Computed values

## C interstitial at the (131) twin boundary of C54-type TiSi2, solute coverage of one atom per 0.73 nm², a < b < c setting
r2SCAN results
remark: not checked against measurements
segregation energy at the most stable site, relative to an interstitial site in bulk TiSi2 (negative = favourable): -1.28 eV